When the Mg–vacancy pair in polar HfO2 (four-coordinated vacancy site, Δμ(O) = −2 eV) is calculated with r2SCAN (Freysoldt), the trap depth E_t for the first electron is 1.71 eV, the first-electron relaxation energy is 1.12 eV, the correlation energy U of the defect center is 0.350 eV and the binding energy E_b is 1.21 eV.